Simulation summary

Crystal, Symmetry, Case, Theory, Remark, γ_surf [J/m^2]
ThIrSi3, I4mm, "(100) surface, 6.4 Å film", DFT-r2SCAN, -, 1.4
MgPt₃, Pm3̄m, "(111) surface plane, 6.8 Å thick", PET-OMat-S (machine-learned potential), -, 1.5
AgZnTe2, I-42d, "(110) surface, 4.4 Å film", PBEsol+D3, doubtful: it includes the strain energy of another functional's geometry, 0.5
CaIrNiP2, I-4m2, "(100) surface, 7.9 Å film", DFT-HSE06, doubtful: it includes the strain energy of another functional's geometry, 1.0
CsLiHgF₆, P312, "(112̄0) surface plane, 5.5 Å thick", DFT-PBEsol, "doubtful: the cells may differ in a second way, such as a distortion that only some of them made, so their differences needn't come from the stated change", 0.1
TiW4, I4/m, "(110) surface, 10.0 Å film", DFT (LDA), doubtful: it includes the strain energy of another functional's geometry, 4.3
FeP₄, C222₁, "(010) surface plane, 10.1 Å thick", r2SCAN+rVV10, -, 2.1
Ti3In, I4/mmm, "(100) surface, 8.0 Å film", DFT (LDA), doubtful: it includes the strain energy of another functional's geometry, 2.0
ZnWO₄, P2₁/c, "(010) surface plane, 7.0 Å thick", DFT-HSE06, -, 0.4
HfNb₂VC₄, I4/mmm, "(100) surface plane, 6.6 Å thick", DFT-r2SCAN, -, 1.5
Co₄NiCu, P3m1, "(112̄0) surface plane, 3.7 Å thick", vdW-DF, doubtful: it includes the strain energy of another functional's geometry, 2.4
CoTi₂Ge₂, P4/mbm, "(100) surface plane, 6.1 Å thick", DFT-r2SCAN, -, 1.7
SrCa₂Au₃, P4/mmm, "(101) surface plane, 3.4 Å thick", WC, -, 1.2
Pt₅Al, Cmmm, "(010) surface plane, 11.7 Å thick", BEEF-vdW, -, 1.7
CdZn₂Te₃, Cmc2₁, "(100) surface plane, 13.1 Å thick", bond-order (force field), -, 0.7
CaTiF₆, C2/m, "(100) surface plane, 12.3 Å thick", DFT-HSE06, -, 0.3
YTaO4, I41md, "(110) surface, 12.2 Å film", DFT-PBEsol, -, 0.9
Au₃Ag₂Zn₂, C2/m, "(001) surface plane, 18.9 Å thick", r2SCAN+D3(BJ)-ATM+SOC, doubtful: it includes the strain energy of another functional's geometry, 1.4
Hg₃ZnTe₄, R3m, "(112̄0) surface plane, 9.1 Å thick", PBEsol+D3, doubtful: it includes the strain energy of another functional's geometry, 0.4
SrSb₂, P2₁/m, "(110) surface plane, 6.4 Å thick", r2SCAN+SOC, doubtful: it includes the strain energy of another functional's geometry, 0.5
VW2Ge3Si3, I4mm, "(110) surface, 6.8 Å film", DFT-r2SCAN, -, 2.1
MoPt₃Ni₃, P6₃/m, "(0001) surface plane, 4.3 Å thick", EAM (force field), -, 2.2
MgPt₂Al, P4/mmm, "(110) surface plane, 8.2 Å thick", PET-OMat-S (machine-learned potential), -, 1.3
RbTlS, C2/m, "(110) surface plane, 12.6 Å thick", PET-OMat-S+D3(BJ) (machine-learned potential), -, 0.3